First-principles data

compound  space group  case  theory  remark  result
LaZnPO  P4/nmm  -  DFT (r2SCAN)  -  cv at 298 K 0.354 J/(g K)
BaHfSi₃O₉  P6̄c2  -  DFT (r2SCAN)  signs depend on the cell's orientation  electro-optic coefficient r22 -1.36 pm/V
C₇H₅NdO₇S  P1̄  -  r2SCAN+rVV10  without LO-TO splitting  highest optical phonon frequency at Γ 3552 cm^-1
AgFe₂GaTe₄  I4̄2m  -  r2SCAN+rVV10 and PBEsol+U  -  ε_inf 10.9; vibrational part of the static dielectric constant 1.51; refractive index n 3.31; linear birefringence 0.170; R (below Eg) 0.287; electronic contribution to the polarizability 42.2 Å³ per formula unit
selenium monosulfide  P1  at a temperature of 300 K  r2SCAN+rVV10  -  median mean free path of heat carriers 9.0 nm; median group velocity vg of the heat carriers 2.0 km s⁻¹; κ-weighted median phonon relaxation time 4.2 ps
Nb2FePtSn2  I-42d  holes  r2SCAN + SOC  The undoped crystal's own electrons and holes change the coefficient by 10 μV/K or more up to 10¹⁸ per cm³ at 600 K and up to 10¹⁹ at 900 K, and the second set's often at heavier doping and lower temperature too. Those values, of which some even have their sign reversed, hang on the gap, and on giving electrons and holes the same relaxation time. HSE06 gives these bands a gap of 1.08 eV  S at carrier concentration 1e+18 cm⁻³ and T = 900 K -200 μV/K; S at carrier concentration 1e+19 cm⁻³ and T = 900 K 190 μV/K; S at carrier concentration 1e+20 cm⁻³ and T = 900 K 401 μV/K; S at carrier concentration 1e+21 cm⁻³ and T = 900 K 219 μV/K
TlPt₂S₃  P3̄m1  at a temperature of 300 K  DFT (r2SCAN)  -  κL,a 3.1 W m-1 K-1; b-direction phonon thermal conductivity kph 3.1 W m-1 K-1; κL along c 0.36 W m-1 K-1
Ag₂As₃  C2/m  -  HSE06 + SOC  -  thermoelectric power of the undoped crystal at 600 K -280 μV/K; thermoelectric power of the undoped crystal at 900 K -209 μV/K